{"compound": "Hf0.5Zr0.5O2:Mg (3.12 cat%) in the monoclinic P21/c phase with compensating V_O on 1.56% of sites", "system": "stress-free, one quasi-random Zr16Hf15MgO63 cell", "method": "DFT-LDA", "mean static permittivity (at fixed strain)": 18.1, "lowest principal static permittivity (at fixed strain)": 15.0, "middle principal static permittivity (at fixed strain)": 18.9, "highest principal static permittivity (at fixed strain)": 20.5}
{"compound": "Hf0.5Zr0.5O2, tetragonal, S.G. P42/nmc, 37.5% of cation sites occupied by Ce", "system": "stress-free, one quasi-random Ce12Hf10Zr10O64 cell", "method": "DFT-LDA", "remark": "the same calculation in r2SCAN+rVV10 missed its lab check; the tetragonal cell is distorted, and is tetragonal only on average", "mean static permittivity (at fixed strain)": 34.4, "lowest principal static permittivity (at fixed strain)": 30.1, "middle principal static permittivity (at fixed strain)": 34.6, "highest principal static permittivity (at fixed strain)": 38.5}
{"compound": "vacancy-compensated Sc-doped Pca2₁ HfO2, Sc on 6.25% of cation sites and vacancies on 1.56% of O sites", "system": "stress-free, one quasi-random Hf30Sc2O63 cell", "method": "r²SCAN", "mean static permittivity (at fixed strain)": 21.4, "static permittivity along the long axis a (at fixed strain)": 19.0, "static permittivity along b (at fixed strain)": 22.9, "static permittivity along the polar axis c (at fixed strain)": 22.4}
{"compound": "ZrO2:Al (6.25 cat%) in the monoclinic P21/c phase with compensating V_O on 1.56% of sites", "system": "clamped to the polar phase's (001) plane at +2% biaxial strain, in its own lowest orientation, one quasi-random Zr30Al2O63 cell", "method": "r²SCAN+rVV10", "remark": "not checked against measurements", "mean static permittivity (at fixed strain)": 19.1, "static permittivity normal to the film (at fixed strain, with its long axis in the film's plane and its twofold axis in the film's plane)": 21.5, "mean optical permittivity": 4.74, "lowest principal static permittivity (at fixed strain)": 16.2, "middle principal static permittivity (at fixed strain)": 19.3, "highest principal static permittivity (at fixed strain)": 21.7}
{"compound": "HfO2:Ca (3.12 cat%) in the monoclinic P21/c phase with compensating V_O on 1.56% of sites", "system": "clamped to the polar phase's (111) plane at +1% biaxial strain, in its own lowest orientation, one quasi-random Hf31CaO63 cell", "method": "r²SCAN", "remark": "not checked against measurements", "mean static permittivity (at fixed strain)": 18.4, "static permittivity normal to the film (at fixed strain, with its long axis at about 55° to the film's normal, its twofold axis at about 55° to the film's normal and the normal within its obtuse angle)": 20.1, "mean optical permittivity": 4.65, "lowest principal static permittivity (at fixed strain)": 15.8, "middle principal static permittivity (at fixed strain)": 19.2, "highest principal static permittivity (at fixed strain)": 20.3}
{"compound": "polar orthorhombic (Pca21) HfO2", "system": "(011) film at -2% biaxial strain", "method": "r²SCAN", "remark": "not checked against measurements", "mean static permittivity (at fixed strain)": 20.4, "static permittivity normal to the film (at fixed strain)": 22.3, "mean optical permittivity": 4.73, "static permittivity along the long axis a (at fixed strain)": 17.9, "static permittivity along b (at fixed strain)": 22.7, "static permittivity along the polar axis c (at fixed strain)": 20.8}
{"compound": "tetragonal (P42/nmc) HfO2 with Sc on 6.25% of the cation sites and compensating vacancies on 1.56% of the O sites", "system": "clamped to the polar phase's (001) plane at -2% biaxial strain, in its own lowest orientation, one quasi-random Hf30Sc2O63 cell", "method": "DFT-LDA", "remark": "the same calculation in r2SCAN+rVV10 missed its lab check", "mean static permittivity (at fixed strain)": 37.9, "static permittivity normal to the film (at fixed strain, with its fourfold axis in the film's plane)": 52.1, "lowest principal static permittivity (at fixed strain)": 19.3, "middle principal static permittivity (at fixed strain)": 41.4, "highest principal static permittivity (at fixed strain)": 53.1}
{"compound": "HfO2:Be (9.38 cat%) in the monoclinic P21/c phase with compensating V_O on 4.69% of sites", "system": "stress-free, one quasi-random Hf29Be3O61 cell", "method": "HSE", "mean static permittivity (at fixed strain)": 15.6, "lowest principal static permittivity (at fixed strain)": 13.9, "middle principal static permittivity (at fixed strain)": 16.1, "highest principal static permittivity (at fixed strain)": 16.9}